{"compound": "monoclinic Cu2MgSiS3Se", "space_group": "Cm", "method": "HSE06", "remark": "without LO-TO splitting", "highest optical phonon frequency at Γ [cm-1]": 508}
{"compound": "rhombohedral GeBiTe3", "space_group": "R-3", "system": "uniaxial strain ε = +4.5% along [1-100]", "method": "DD-r2SCANH", "calculated direct band gap [eV]": 0.686}
{"compound": "orthorhombic Al2BiLaO6", "space_group": "Imm2", "system": "uniaxial strain ε = +1.5% along [100]", "method": "HSE06", "volume per atom [Å³ per atom]": 11.0}
{"compound": "orthorhombic PtIr5", "space_group": "Cmmm", "system": "(001) biaxial strain, ε = +2%", "method": "HSE12s", "calculated electronic band gap [eV]": 0.00}